We ran r²SCAN on NaPb3 in Pm-3m and found that its formation energy from the elements is -0.2 eV/atom. We ran r²SCAN on SrCaZr2O6 in P4_2mc, No. 105 and found that its total (electronic + ionic) dielectric constant is 39. When ScMoN2 in P6_3/mmc, No. 194 is calculated with r²SCAN+rVV10, the cell volume per atom is 10 Å^3/atom. We ran r²SCAN on SrPr2Sc2O7 in I4/mmm, No. 139 and found that its formation energy from the elements is -3.6 eV/atom. When Zr2Pt in I4/mmm is calculated with r²SCAN, the cell volume per atom is 20 Å^3/atom. When NaBeAlN2 in P2/m, No. 10 is calculated with r²SCAN, the electronic part of the relative permittivity (εel) is 4.04, the frequency of the lowest-lying optic mode at the zone centre is 132 1/cm, the maximum phonon frequency ω_max at Γ (with NAC) is 1005 1/cm and the mean polar phonon frequency is 228 1/cm. We ran r²SCAN on strontium zincate (SrZnO2) in Pnma, No. 62 and found that its density ρ is 5.59 g/cm^3, its formation energy with respect to competing phases is -13 meV atom⁻¹ and its cohesive energy is 4.56 eV/atom. When Na5O2 in R-3m, No. 166 is calculated with r²SCAN+rVV10, for the best-conducting or the mean polarisation, the photon energy for an interband contribution of 1 to the imaginary permittivity (light polarized along the best-conducting direction or polarization-averaged) is 1.58 eV and the lowest plasmon energy ħω_p (highest-conductivity or averaged polarization) is 1.44 eV. We ran r²SCAN on CsHg2 in Imma, No. 74 and found that its cell volume per atom is 38 Å^3/atom. When Th2SbTe in R-3m, No. 166 (wavelength: 800, thickness: 10) is calculated with PBEsol, from the optical spectrum, the ωp,intra is 4.90 eV. We ran r²SCAN on CaMg4Rh6Sb6 in Im-3m and found that its cell volume per atom is 20 Å^3/atom. We ran r²SCAN+rVV10 on RbCu3Br4 in R32, No. 155 and found that its computed band gap Eg is 1.4 eV.